DFT results

We ran LDA on Sc4AlN5 [R-3m] (+2.4% shear strain between [11-20] and [1-100]) (remark: doubtful: the gap is so narrow that the bands may be crossed or inverted) and found that its calculated smallest direct gap is 1.116 eV.
We ran GW (G₀W₀@PBE) on BaTiO3 [Pm-3m, no. 221] (fixed PbTiO3 cell) and found that its calculated smallest direct gap is 3.261 eV. When unstrained BaTiO3 (Pm-3m) is measured, the band gap is 3.41 eV (thermal gap from high-temperature equilibrium conductivity (above 600 C), conductivity minimum vs PO2).
When RbAuC2N2 [R-3, no. 148] ((0001) plane strained biaxially by +1.6%) is calculated with HSE06@PBE, the calculated smallest direct gap is 4.356 eV.
When Cs3LaBr6 [Fm-3m, no. 225] is calculated with GGA-PBEsol, the calculated smallest direct gap is 4.055 eV.